MgCd2SSe2 (P3m1), (11-20) surface, 9.7 Å film by HISS+SOC (remark: doubtful: it includes the strain energy of another functional's geometry) → surface energy γ 0.71 J/m^2
ordered Zr0.25Ti0.75Fe (P4/mmm), neutral Zr-on-Fe antisite, 32-atom supercell, elemental reference states by HSE06 (remark: doubtful: it includes the strain energy of another functional's geometry) → formation energy 3.40 eV